Simulation summary

compound; space group; system; method; energy difference ΔE with respect to the Cmc21 arrangement having 33% dissimilar-atom pairs [meV/atom]
Ga₂AlAs₃; Cmc2₁; Cmc21 atomic arrangement with 56% mixed pairs; GFN1-xTB (tight binding); -8.834